| Formula | Space group | Method | Remark | me* [m_e] |
|---|---|---|---|---|
| Cl6CsGaSr | P312, no. 149 | MS-B86bl | - | 1.20 |
| Cd2KRbSb2 | P-3m1, no. 164 | r2SCAN meta-GGA | - | 0.04 |
| SbScS2Te | Cm | rVV10 | - | 0.81 |
| Fr2Cd2BrCl5 | Amm2 | r2SCAN+rVV10 | - | 0.37 |
| Al3As2Sb | P3m1, no. 156 | HSE06 hybrid DFT | - | 0.32 |
| S3Sr | P-421m, no. 113 | optB88-vdW | - | 0.63 |
| BiISr2 | R-3m, no. 166 | GGA-PBEsol | doubtful | 0.35 |
| Pt3Rb2Se4 | Fmmm, no. 69 | vdW-DF-cx | doubtful | 0.67 |
| Mg2O6SiSn | R3, no. 146 | r2SCAN meta-GGA | - | 0.40 |
| TlNO3 | R3m | rMS-RPBEl | - | 1.60 |
| O4PtSr3 | I4/mmm, no. 139 | r2SCAN meta-GGA | - | 0.77 |
| Cd5OSe4 | I-4m2, no. 119 | DFT-LDA | - | 0.04 |
| AlAs2In3Sb2 | C2, no. 5 | r2SCAN+SOC | - | 0.03 |
| CaCl4In2 | C2/m, no. 12 | rVV10 | - | 0.66 |
| PbSSnTe | P2/m, no. 10 | GAM | doubtful | 0.15 |
| Au2InO6Sc | P2/m, no. 10 | r2SCAN meta-GGA | - | 2.98 |
| AsCs2In | Amm2, no. 38 | r2SCAN meta-GGA | doubtful | 0.86 |
| AgAlS4Sn | I-4, no. 82 | DFT-LDA | - | 0.23 |
| Br4Ca2I2KNa | Amm2, no. 38 | r2SCAN+D4 | doubtful | 0.40 |
| Cl2Cs2F4Te | I4/mmm, no. 139 | GGA-PBEsol | doubtful | 1.78 |
| AgBr6Cs2P | Fm-3m, no. 225 | DFT-LDA | - | 0.23 |
| AlGaInN3 | P3m1, no. 156 | r2SCAN meta-GGA | - | 0.16 |
| As4Ge2MgZn | Pc, no. 7 | r2SCAN+rVV10 | - | 0.08 |
| AlBiLiO6Sc | R3, no. 146 | BEEF-vdW | - | 0.44 |